Calculations on the reaction IrCp(CO)2* → Ir(cyclo[CCHCHCHCH])(CO)2* + H* on Ir(111) precovered with 3.7 NH per nm² (1.61 nm² cell) with rev-vdW-DF2 (remark: this method missed its lab check on clean surfaces' barriers; the layer has a lower arrangement that the search missed; the layer rearranges into a higher form than its reference, and a lower one may exist; the search may have missed a lower arrangement of the layer) yield an apparent activation barrier, referenced to the gas-phase reactant of -2.05 eV and a ΔE<sub>TS</sub> relative to the clean surface (gas-phase reference for both) of 0.81 eV.

With r2SCAN+rVV10//rev-vdW-DF2, we obtain for SiH(CH<sub>3</sub>)<sub>3</sub>* dissociation to Si(CH<sub>3</sub>)<sub>3</sub>* and H* on the Mo(110) surface at a Cp precoverage of 2.3 nm⁻² (lateral cell area: 1.75 nm²) (remark: the same calculation in rev-vdW-DF2 missed its lab check on clean surfaces' barriers; any barrier to entering the layer is left out) an apparent activation barrier, referenced to the gas-phase reactant of -0.74 eV.

With r2SCAN+rVV10//rev-vdW-DF2, we obtain for the reaction Rh(CH2CHCHCH2)(Cp)* → Rh(cyclo[CCHCHCHCH])(CH2CHCHCH2)* + H* on Rh(111) precovered with 5.7 NH per nm² (1.57 nm² cell) (remark: the same calculation in rev-vdW-DF2 missed its lab check on clean surfaces' barriers; the slab's lower magnetic state isn't used) an apparent activation barrier, referenced to the gas-phase reactant of -1.07 eV and a ΔE<sub>TS</sub> relative to the clean surface (gas-phase reference for both) of 1.67 eV.

With rev-vdW-DF2, we obtain for Ru(acac)2(CO)<sub>2</sub>* → Ru(CH<sub>3</sub>C(O)CHC(CH<sub>2</sub>)O)(acac)(CO)<sub>2</sub>* + H* on Ru(0001)/NH (3.8 NH per nm²) (1.59 nm² cell, acac: acetylacetonate) (remark: this method missed its lab check on clean surfaces' barriers; any barrier to entering the layer is left out) an apparent activation barrier, referenced to the gas-phase reactant of -2.14 eV.